r²SCAN+rVV10 shifted to the HSE06 gap run on rhombohedral Fr₃Cu₃Sb₂ (space group R3̄m, rhombohedral) finished: refractive index at long wavelengths = 2.67, electronic permittivity = 7.11, refractive index at 589 nm = 3.22, birefringence at long wavelengths = 0.062, birefringence at 589 nm = 0.188, onset of direct absorption at 1 per μm = 1.85 eV
r²SCAN shifted to the HSE06 gap + SOC run on orthorhombic Bi₃SbS₆ (space group Cmc2₁, orthorhombic) finished: refractive index at long wavelengths = 3.61, electronic permittivity = 13.1, refractive index at 589 nm = 4.47, birefringence at long wavelengths = 0.332, birefringence at 589 nm = 0.257, onset of direct absorption at 1 per μm = 1.34 eV
r²SCAN+rVV10 shifted to the HSE06 gap run on tetragonal Cs₂YbBr₄ (space group I4/mmm, tetragonal) finished: refractive index at long wavelengths = 1.68, electronic permittivity = 2.81, refractive index at 589 nm = 1.71, birefringence at long wavelengths = 0.014, birefringence at 589 nm = 0.024, Abbe number = 22
r²SCAN shifted to the HSE06 gap run on rhombohedral CaMgS₂ (space group R3̄m, rhombohedral) finished: refractive index at long wavelengths = 2.19, electronic permittivity = 4.80, refractive index at 589 nm = 2.27, birefringence at long wavelengths = 0.006, birefringence at 589 nm = 0.008, Abbe number = 22
r²SCAN+rVV10 shifted to the HSE06 gap run on triclinic C₁₀H₁₂CdN₁₀O₁₂ (space group P1̄, triclinic) finished: refractive index at long wavelengths = 1.75, electronic permittivity = 3.07, refractive index at 589 nm = 1.79, birefringence at long wavelengths = 0.439, birefringence at 589 nm = 0.483, Abbe number = 28
r²SCAN shifted to the HSE06 gap run on rhombohedral BaPdO₃ (space group R3̄m, rhombohedral) finished: refractive index at long wavelengths = 2.53, electronic permittivity = 6.42, refractive index at 589 nm = 2.86, birefringence at long wavelengths = 0.198, birefringence at 589 nm = 0.157, onset of direct absorption at 1 per μm = 2.27 eV
r²SCAN shifted to the HSE06 gap run on triclinic ordered K₀.₅Li₀.₅HgF₄ (space group P1̄, triclinic) finished: refractive index at long wavelengths = 1.80, electronic permittivity = 3.23, refractive index at 589 nm = 2.15, birefringence at long wavelengths = 0.508, birefringence at 589 nm = 1.100, onset of direct absorption at 1 per μm = 2.31 eV
r²SCAN+rVV10 shifted to the HSE06 gap run on monoclinic Ba₂CaAs₂ (space group P2₁/c, monoclinic) finished: refractive index at long wavelengths = 2.68, electronic permittivity = 7.17, refractive index at 589 nm = 3.24, birefringence at long wavelengths = 0.074, birefringence at 589 nm = 0.146, onset of direct absorption at 1 per μm = 2.20 eV
r²SCAN shifted to the HSE06 gap run on cubic TcSeS (space group F4̄3m, cubic) finished: refractive index at long wavelengths = 4.08, electronic permittivity = 16.6, refractive index at 589 nm = 4.42, onset of direct absorption at 1 per μm = 0.97 eV, computed onset above band gap = 0.35 eV, onset of direct absorption at 10 per μm = 1.51 eV
r²SCAN+rVV10 shifted to the HSE06 gap run on monoclinic P₄O₈ (space group C2/c, monoclinic) finished: refractive index at long wavelengths = 1.69, electronic permittivity = 2.86, refractive index at 589 nm = 1.71, birefringence at long wavelengths = 0.079, birefringence at 589 nm = 0.084, Abbe number = 49
r²SCAN shifted to the HSE06 gap run on orthorhombic KCuSc₂S₄ (space group Cmcm, orthorhombic) finished: refractive index at long wavelengths = 2.56, electronic permittivity = 6.57, refractive index at 589 nm = 2.88, birefringence at long wavelengths = 0.189, birefringence at 589 nm = 0.206, onset of direct absorption at 1 per μm = 2.08 eV
r²SCAN shifted to the HSE06 gap run on monoclinic NaSbP₂S₆ (space group P2₁, monoclinic) finished: refractive index at long wavelengths = 2.46, electronic permittivity = 6.04, refractive index at 589 nm = 2.63, birefringence at long wavelengths = 0.170, birefringence at 589 nm = 0.208, Abbe number = 11
r²SCAN+rVV10 shifted to the HSE06 gap run on orthorhombic Rb₃CuCl₅ (space group Ibam, orthorhombic) finished: refractive index at long wavelengths = 1.66, electronic permittivity = 2.75, refractive index at 589 nm = 1.74, birefringence at long wavelengths = 0.041, birefringence at 589 nm = 0.065, onset of direct absorption at 1 per μm = 2.34 eV
r²SCAN shifted to the HSE06 gap + SOC run on orthorhombic AgBiPtS₃ (space group P2₁2₁2₁, orthorhombic) finished: refractive index at long wavelengths = 3.48, electronic permittivity = 12.1, refractive index at 589 nm = 4.14, birefringence at long wavelengths = 0.351, birefringence at 589 nm = 0.368, onset of direct absorption at 1 per μm = 1.34 eV
r²SCAN+U shifted to the HSE06 gap run on Li3TiV3O8 (space group C2/m) finished: refractive index at long wavelengths = 2.11, electronic permittivity = 4.43, refractive index at 589 nm = 2.21, birefringence at long wavelengths = 0.361, birefringence at 589 nm = 0.499, onset of direct absorption at 1 per μm = 2.85 eV
r²SCAN shifted to the HSE06 gap run on rhombohedral ordered Rb₀.₅K₀.₅F (space group R3̄m, rhombohedral) finished: refractive index at long wavelengths = 1.42, electronic permittivity = 2.00, refractive index at 589 nm = 1.42, birefringence at long wavelengths = 0.001, birefringence at 589 nm = 0.001, Abbe number = 97
r²SCAN+rVV10 shifted to the HSE06 gap run on C18H12CuIN6S2 (space group P-1) finished: refractive index at long wavelengths = 1.91, electronic permittivity = 3.66, refractive index at 589 nm = 2.01, birefringence at long wavelengths = 0.355, birefringence at 589 nm = 0.409, onset of direct absorption at 1 per μm = 2.02 eV
r²SCAN+rVV10 shifted to the HSE06 gap run on monoclinic UO(P₂O₇) (space group C2/m, monoclinic) finished: refractive index at long wavelengths = 1.84, electronic permittivity = 3.40, refractive index at 589 nm = 1.91, birefringence at long wavelengths = 0.118, birefringence at 589 nm = 0.153, Abbe number = 15
r²SCAN shifted to the HSE06 gap run on trigonal KCrTeO₆ (space group P312, trigonal) finished: refractive index at long wavelengths = 2.01, electronic permittivity = 4.05, refractive index at 589 nm = 2.13, birefringence at long wavelengths = 0.180, birefringence at 589 nm = 0.257, onset of direct absorption at 1 per μm = 2.61 eV
r²SCAN shifted to the HSE06 gap run on γ-Er₂Si₂O₇ finished: refractive index at long wavelengths = 1.71, electronic permittivity = 2.94, refractive index at 589 nm = 1.73, birefringence at long wavelengths = 0.046, birefringence at 589 nm = 0.047, Abbe number = 67
r²SCAN+rVV10 shifted to the HSE06 gap run on rhombohedral Ba₃Bi₂ (space group R3̄c, rhombohedral) finished: refractive index at long wavelengths = 2.84, electronic permittivity = 8.05, refractive index at 589 nm = 3.62, birefringence at long wavelengths = 0.127, birefringence at 589 nm = 0.092, onset of direct absorption at 1 per μm = 1.21 eV
r²SCAN+rVV10 shifted to the HSE06 gap run on orthorhombic BaAuScSe₃ (space group Cmcm, orthorhombic) finished: refractive index at long wavelengths = 2.84, electronic permittivity = 8.06, refractive index at 589 nm = 3.20, birefringence at long wavelengths = 0.189, birefringence at 589 nm = 0.278, onset of direct absorption at 1 per μm = 1.78 eV
r²SCAN+rVV10 shifted to the HSE06 gap run on C13H9ClN2O4 (space group P-1) finished: refractive index at long wavelengths = 1.82, electronic permittivity = 3.30, refractive index at 589 nm = 1.87, birefringence at long wavelengths = 0.509, birefringence at 589 nm = 0.563, Abbe number = 20
r²SCAN shifted to the HSE06 gap + SOC run on LaTeF (space group P4/nmm) finished: refractive index at long wavelengths = 2.75, electronic permittivity = 7.55, refractive index at 589 nm = 3.09, birefringence at long wavelengths = 0.208, birefringence at 589 nm = 0.272, onset of direct absorption at 1 per μm = 1.58 eV
r²SCAN shifted to the HSE06 gap run on trigonal TlInF₆ (space group P3̄1c, trigonal) finished: refractive index at long wavelengths = 1.56, electronic permittivity = 2.43, refractive index at 589 nm = 1.58, birefringence at long wavelengths = 0.014, birefringence at 589 nm = 0.015, Abbe number = 43
r²SCAN+U+rVV10 shifted to the HSE06 gap run on monoclinic LiTlFe₂Cl₈ (space group C2/m, monoclinic) finished: refractive index at long wavelengths = 1.86, electronic permittivity = 3.47, refractive index at 589 nm = 1.94, birefringence at long wavelengths = 0.052, birefringence at 589 nm = 0.058, Abbe number = 12
r²SCAN+U shifted to the HSE06 gap run on trigonal K₃Mg₂VF₉ (space group P3̄m1, trigonal) finished: refractive index at long wavelengths = 1.45, electronic permittivity = 2.09, refractive index at 589 nm = 1.45, birefringence at long wavelengths = 0.000, birefringence at 589 nm = 0.001, Abbe number = 100
r²SCAN+rVV10 shifted to the HSE06 gap run on Rb4BeBr6 (space group Cm) finished: refractive index at long wavelengths = 1.66, electronic permittivity = 2.75, refractive index at 589 nm = 1.68, birefringence at long wavelengths = 0.011, birefringence at 589 nm = 0.012, Abbe number = 38
r²SCAN shifted to the HSE06 gap run on monoclinic Cu₂Zn(SO₃)₂·2H₂O (space group P2₁/c, monoclinic) finished: refractive index at long wavelengths = 1.78, electronic permittivity = 3.17, refractive index at 589 nm = 1.81, birefringence at long wavelengths = 0.074, birefringence at 589 nm = 0.082, Abbe number = 40
r²SCAN+rVV10 shifted to the HSE06 gap run on triclinic NpCl₂F₂ (space group P1̄, triclinic) finished: refractive index at long wavelengths = 1.78, electronic permittivity = 3.16, refractive index at 589 nm = 1.81, birefringence at long wavelengths = 0.275, birefringence at 589 nm = 0.309, Abbe number = 29
r²SCAN shifted to the HSE06 gap + SOC run on rhombohedral LaGaPo₂ (space group R3̄m, rhombohedral) finished: refractive index at long wavelengths = 3.65, electronic permittivity = 13.3, refractive index at 589 nm = 4.90, birefringence at long wavelengths = 0.111, birefringence at 589 nm = 0.069, onset of direct absorption at 1 per μm = 1.28 eV
r²SCAN shifted to the HSE06 gap run on Na3Ag3HgCl8 (space group R-3m) finished: refractive index at long wavelengths = 1.81, electronic permittivity = 3.29, refractive index at 589 nm = 1.85, birefringence at long wavelengths = 0.010, birefringence at 589 nm = 0.012, Abbe number = 33